Simulation summary

formula & space group & functional & result & measured \\
\hline
Al₂Se₃ & P6₁, #169 & HSEsol & computed least direct gap 2.89 eV; density 3.92 g/cm³; energy above competing phases 30 meV/atom & Al2Se3 (defect wurtzite, P63mc): band gap = 3.1 eV (300 K); Al2Se3 (α): density = 3.91 g/cm³ \\
brannerite-type MgV₂O₆ & - & HSE06 hybrid DFT & computed least direct gap 4.17 eV & - \\
BeTiN₂ & P6₃mc, #186 & r2SCANh & computed least direct gap 2.79 eV; density 4.00 g/cm³ & - \\
Cs₂SnGeCl₆ & Fm3̄m, #225 & HSE06 hybrid DFT & computed least direct gap 1.20 eV & - \\